DFT results

Calculations on Na₂Ca₃Ta₂O₉ (R32) with r²SCAN (remark: without LO-TO splitting) yield a highest zone-center phonon frequency of 832 cm⁻¹.
With r²SCAN, we obtain for ZnMoN₂ (P6₃/mmc) a rms displacement at 298 K (Zn, c) of 0.071 Å, a rms displacement at 298 K (Zn, perpendicular to c) of 0.081 Å, a rms displacement at 298 K (Mo, c) of 0.047 Å, a rms displacement at 298 K (Mo, perpendicular to c) of 0.042 Å, a rms displacement at 298 K (N, c) of 0.060 Å and a rms displacement at 298 K (N, perpendicular to c) of 0.063 Å.
With r²SCAN, we obtain for MgZrIrAl (F4̄3m) (remark: signs depend on the cell's orientation) a second-harmonic coefficient (d14) of -13.4 pm/V.
With r2SCAN + SOC, we obtain for electrons in PbSb2O6-type CaSb2O6 (P-31m) a Seebeck coefficient at 600 K (doping 1e+18 per cm³) of -473 μV/K, a Seebeck coefficient at 600 K (doping 1e+19 per cm³) of -278 μV/K and a Seebeck coefficient at 600 K (doping 1e+20 per cm³) of -110 μV/K.
With r²SCAN, we obtain for SrAlSiH (P3m1) (at 300 K) a median free path (heat carriers) of 32 nm, a median speed (heat carriers) of 3.0 km/s and a median lifetime (heat carriers) of 13 ps.
With r2SCAN+U, we obtain for MnZrO₃ (R3c) a rms displacement along one axis at 298 K (Mn) of 0.081 Å, a rms displacement along one axis at 298 K (Zr) of 0.062 Å and a rms displacement along one axis at 298 K (O) of 0.080 Å.
Calculations on La₃GaO₆ (Cmc2₁) (temperature: 600 K) with r²SCAN yield a frequency below which heat is carried (50%) of 46 cm-1 and a frequency below which heat is carried (90%) of 142 cm-1.
With r²SCAN, we obtain for Ca₃YRhO₆ (R3̄c) (temperature: 600 K) a frequency below which heat is carried (50%) of 80 cm-1 and a frequency below which heat is carried (90%) of 290 cm-1.
With r²SCAN, we obtain for sulvanite-type copper niobium selenide a mean longitudinal polar phonon of 33 meV.
Calculations on Ba₂HfSe₄ (I4/mmm) with r2SCAN + SOC (remark: The undoped crystal's own electrons and holes change the coefficient by 10 μV/K or more up to 10¹⁸ per cm³ at 600 K and up to 10¹⁹ at 900 K, and the second set's often at heavier doping and lower temperature too. Those values, of which some even have their sign reversed, hang on the gap, and on giving electrons and holes the same relaxation time. r2SCAN usually makes a gap too narrow. HSE06 gives these bands a gap of 1.12 eV) yield a undoped Seebeck coefficient (600 K) of -422 μV/K and a undoped Seebeck coefficient (900 K) of -314 μV/K.
With r²SCAN, we obtain for Er(SeO₃)Cl (Pnma) a rms displacement along one axis at 298 K (Er) of 0.086 Å, a rms displacement along one axis at 298 K (Se) of 0.095 Å, a rms displacement along one axis at 298 K (Cl) of 0.143 Å and a rms displacement along one axis at 298 K (O) of 0.122 Å.
With HSE06 + SOC, we obtain for p-type conduction in MgCd₄Te₅ (R3m) a Seebeck coefficient at 600 K (doping 1e+18 per cm³) of 538 μV/K, a Seebeck coefficient at 600 K (doping 1e+19 per cm³) of 342 μV/K, a Seebeck coefficient at 600 K (doping 1e+20 per cm³) of 163 μV/K and a Seebeck coefficient at 600 K (doping 1e+21 per cm³) of 60 μV/K.